Calculated properties

| Formula | Functional | Remark | Result |
|---|---|---|---|
| Au3Ba on an amorphous Al2O3 substrate | r2SCAN | a learned potential made the glass | work function of the metal surface exposed by separating the interface 2.162 eV; work of adhesion Wad for rigid separation 1.179 J/m2 |
| P63/mmc Ti2GaC(10-10) on P3121 Te(10-10) | r2SCAN+rVV10 | this method failed a lab check: work of separation | work of separation (WoS) 1.25 J/m2 |
| Cu3Au(111) bonded to β-gallia-structured Al2O3(100) | r2SCAN+rVV10 | this method failed a lab check: a work of adhesion's change between two substrates | interfacial cleavage energy 0.58 J/m2; work of adhesion (capped at twice the metal surface energy) 0.58 J/m2; Young–Dupré contact angle 130 ° |
| amorphous Ta0.8Ge0.2O2.4/4H-SiC stack | dielectric-dependent PBE0 | a learned potential made the glass | calculated Eg of the dielectric 5.790 eV |
| film of AlN(11-20) [P63mc] on Cu3NbS4(110) [P-43m] | r2SCAN+rVV10 with HSE06 band edges | - | band offset VBM(film) − VBM(substrate) -1.07 eV; band offset CBM(film) − CBM(substrate) 2.00 eV |
| film of AgCu2PS4(010) [Pmn21] on Y3TaO7(110) [C2221] | r2SCAN+rVV10 | - | work of separation (WoS) 0.95 J/m2; shortest interatomic distance across the interface 1.99 Å; interfacial dipole shift 1.22 eV |
| film of Cr3C(011) [Pnma] on Cu2HgGeS4(110) [I-42m] | r2SCAN+rVV10 | this method failed a lab check: work of separation | work of separation (WoS) 2.69 J/m2 |
| Fm-3m ScSe(100) on Im-3 IrP3(100) | r2SCAN+rVV10 | this method failed a lab check: work of separation | work of separation (WoS) 2.25 J/m2 |
| film of BiOF(001) [P4/nmm] on CdSe(100) [F-43m] | r2SCAN+rVV10 | - | work of separation (WoS) 0.45 J/m2; shortest interatomic distance across the interface 2.35 Å; interfacial dipole shift -0.62 eV |
| film of ZnV2O6(001) [C2/m] on Al2TiO5(010) [Cmcm] | r2SCAN+rVV10 with HSE06 band edges | - | band offset VBM(film) − VBM(substrate) 1.66 eV; band offset CBM(film) − CBM(substrate) 0.53 eV |
| amorphous Si0.7Hf0.3O1.71N0.19/GaN stack | dielectric-dependent PBE0 | a learned potential made the glass | calculated Eg of the dielectric 7.591 eV |
| CuAu(101) bonded to Nb2O5(100) | r2SCAN+rVV10 | this method failed a lab check: a work of adhesion's change between two substrates | interfacial cleavage energy 0.85 J/m2; work of adhesion (capped at twice the metal surface energy) 0.85 J/m2; Young–Dupré contact angle 113 ° |